Calculations on a surface Ru atom (bonded to 9 Ru, and to 2 C and Ru of the adsorbate; 0.2 Å above the adsorbate-free surface's top heavy atom; one of 2 alike) beside intact adsorbed tricarbonyl(1,3-cyclohexadiene)ruthenium on uncovered (0001) face of ruthenium (0.99 nm⁻² coverage) with r2SCAN on r2SCAN+rVV10 geometries (remark: at best metastable, as a reacted form is lower) yield an atoms-in-molecules (AIM) charge on Ru in the ground state of 0.12 e and a Bader charge on Ru in the core-hole state, including the charge of the hole of -0.17 e.